thermal ALD of W on W(110) from WCl6, then (CH3)3CNH2, doses: 10 Pa for 2 s then 100 Pa for 10 s, with 5 s purges by a mean-field microkinetic model on optB88-vdW//rev-vdW-DF2 (worse than guessing on published processes) (remark: this model missed its lab check; no growth of W, with solid WCl3 favoured; that may be false, as this functional puts deposition too far uphill) -> net W GPC at 200 °C 0.00 atoms/nm², net W GPC at 300 °C 0.00 atoms/nm²